{"formula": "Pt2In3", "sg": "P-3m1", "case": "Ir substituting for In (6-fold site), 1 in 18", "xc": "GGA-PBEsol", "N(E) within ~0.4 eV of EF [states/eV per atom]": 0.352}
{"formula": "InBi", "sg": "No. 129", "case": "Lu dopant on an In site, 12.5% Lu doping", "xc": "GGA-PBEsol", "N(E) within ~0.4 eV of EF [states/eV per atom]": 0.414}
{"formula": "bcc Fe", "sg": "Im-3m", "xc": "r²SCAN", "N(E) within ~0.4 eV of EF [states/eV per atom]": 0.773, "degree of spin polarisation around EF [%]": -33.70, "maximum spin magnetic moment on a single atom [Bohr magnetons]": 2.679, "experiment": "ordered moment 2.18 μB (for Fe, spin moment, 3d plus 4s, neutron diffraction)"}
{"formula": "L12 Pt3In", "sg": "Pm-3m", "case": "Hg substituting for In, 1 in 8", "xc": "HSE", "N(E) within ~0.4 eV of EF [states/eV per atom]": 0.590}
{"formula": "Mg6IrBi2", "sg": "No. 157", "case": "neutral Mg vacancy (8-fold site), supercell size: 27 atoms", "xc": "HSE", "N(E) within ~0.4 eV of EF [states/eV per atom]": 0.242}
{"formula": "Nb3Ru", "sg": "No. 223", "xc": "GGA-PBEsol", "N(E) within ~0.4 eV of EF [states/eV per atom]": 0.768}
{"formula": "VB2", "sg": "No. 164", "case": "Te dopant on a B site, substitution level 1/36", "xc": "HISS+SOC", "N(E) within ~0.4 eV of EF [states/eV per atom]": 0.284}
{"formula": "BaBi4O6Br2", "sg": "No. 139", "xc": "HSE06+D3(BJ)", "remark": "doubtful", "N(E) within ~0.4 eV of EF [states/eV per atom]": 0.115}
{"formula": "IrAg2Zn5", "sg": "No. 12", "case": "neutral N in an interstitial position, supercell size: 32 atoms", "xc": "OFR2", "N(E) within ~0.4 eV of EF [states/eV per atom]": 0.279}
{"formula": "ZrSnS3Se", "sg": "No. 1", "case": "W dopant on a Sn site (5-fold site), substitution level 1/4", "xc": "HISS", "N(E) within ~0.4 eV of EF [states/eV per atom]": 0.075}
{"formula": "ScZnGaAl", "sg": "Pmmm", "case": "neutral Al-on-Ga antisite, 32-atom cell", "xc": "r²SCAN", "N(E) within ~0.4 eV of EF [states/eV per atom]": 0.295}
{"formula": "Mo3VS6Se2", "sg": "No. 8", "case": "neutral Mo vacancy (next to 2 S and 4 Se), supercell size: 24 atoms", "xc": "r2SCAN+D3(BJ)", "remark": "doubtful: the cell, or its vacuum, may be too small for this result", "N(E) within ~0.4 eV of EF [states/eV per atom]": 0.395}
{"formula": "HfZr4In", "sg": "P2/m", "xc": "HISS", "N(E) within ~0.4 eV of EF [states/eV per atom]": 0.843}
{"formula": "rock-salt TaC", "sg": "Fm-3m", "case": "Na substituting for Ta, 1 in 27", "xc": "r²SCAN", "N(E) within ~0.4 eV of EF [states/eV per atom]": 0.264}
{"formula": "In5AlN2As4", "sg": "No. 156", "case": "neutral H in an interstitial position, supercell size: 36 atoms", "xc": "HSE", "N(E) within ~0.4 eV of EF [states/eV per atom]": 0.077}
{"formula": "CuIn2", "sg": "No. 142", "xc": "HSE", "N(E) within ~0.4 eV of EF [states/eV per atom]": 0.258}
{"formula": "PtTe", "sg": "No. 166", "case": "Zr dopant on a Pt site, substitution level 1/14", "xc": "r2SCAN+rVV10", "N(E) within ~0.4 eV of EF [states/eV per atom]": 0.458}
{"formula": "SrNiSi3", "sg": "No. 107", "case": "Al dopant on a Si site (5-fold site), substitution level 1/27", "xc": "optB88-vdW", "N(E) within ~0.4 eV of EF [states/eV per atom]": 0.334}
{"formula": "Hf2ZrVSe8", "sg": "No. 10", "xc": "r2SCAN+D3(BJ)", "N(E) within ~0.4 eV of EF [states/eV per atom]": 0.275, "degree of spin polarisation around EF [%]": 59.72, "maximum spin magnetic moment on a single atom [Bohr magnetons]": 1.556}
{"formula": "Re3P4", "sg": "P-1", "case": "neutral Re vacancy (6-fold site), 35-atom cell", "xc": "TM", "N(E) within ~0.4 eV of EF [states/eV per atom]": 0.355}
{"formula": "AlB2", "sg": "No. 191", "case": "Ga dopant on a B site, substitution level 1/48", "xc": "HISS", "N(E) within ~0.4 eV of EF [states/eV per atom]": 0.106}
{"formula": "Mn4Al4SiGe3", "sg": "No. 107", "xc": "optPBE-vdW", "N(E) within ~0.4 eV of EF [states/eV per atom]": 0.525, "degree of spin polarisation around EF [%]": -42.79, "maximum spin magnetic moment on a single atom [Bohr magnetons]": 1.657}
{"formula": "L12 TiAl3", "case": "Pb dopant on a Ti site, 25% Pb doping", "xc": "HSE", "N(E) within ~0.4 eV of EF [states/eV per atom]": 0.376}
{"formula": "In3B3P5As", "sg": "No. 156", "case": "Ge dopant on an In site (site 2 of 3), substitution level 1/9", "xc": "LDA", "N(E) within ~0.4 eV of EF [states/eV per atom]": 0.203}